The reaction O-SiH2(NMe2)* + H2O → O-SiH2(OH)* + HNMe2 (co-reactant's ligand exchange; following O-H* + SiH2(NMe2)2 → O-SiH2(NMe2)* + HNMe2; the grafted Si is bonded to one O of the surface) on α-cristobalite SiO2(101) with a single-silanol surface concentration of 4.9 × 10¹⁴ cm⁻² (cell area 1.63 nm²) was studied in r2SCAN+rVV10, where its position of the slab's highest filled level on the vacuum scale following the reaction and release of any volatile product equals -8.09 eV, its lowest unoccupied orbital energy of the slab on the vacuum scale after the step, once any gaseous product has left equals -1.44 eV and its change in outward dipole moment per cell from the pre-reaction to the post-reaction surface (any gaseous product removed) equals -0.33 e Å.